With SevenNet-l3i5 (machine-learned potential), we obtain for Fe2PbF6 (P-31m, #162) (remark: doubtful: it relaxed to a cell whose proportions differ from the given one's by over 8%) a bulk modulus of 60 GPa.
With DFT (PBEsol), we obtain for Al8Cu2Ni2W3Ru (Fmmm, #69) a bulk modulus of 170 GPa.